Calculated properties

| formula | system | method | remark | log10 of the rate constant in s⁻¹ for reaction from the adsorbed state at 25 °C | log10 of the rate constant in s⁻¹ for reaction from the adsorbed state at 250 °C | log10 of the rate constant in s⁻¹ for reaction from the adsorbed state at 600 °C |
|---|---|---|---|---|---|---|
| amorphous SiO2 surface with 1.4 free OH/nm² | etch step (*O)3Si(OH) + HF(g) → (*O)3SiF + H2O(g) (HF replacing OH), at the Si that starts bonded to O at 1.62, O at 1.64, O at 1.64 and O at 1.66 Å, whose 1.62 Å bond breaks, 1.45 nm² cell | transition-state theory on rev-vdW-DF2//r2SCAN+rVV10 | r2SCAN+rVV10 missed its lab check on barriers; one patch of a glass that a learned potential made; one site of one small amorphous model; other bonds change too; the surface is metastable, as it has a lower form | -6.6 | 1.4 | 5.5 |